Calculated properties

* Mo in Im-3m, #229, interstitial H paired with W substituting for Mo, separated by 2.88 Å, 2 host atoms adjacent to both, 4 Mo around H, 108-site supercell: r2SCAN shortest hydrogen-molybdenum distance 1.83 Å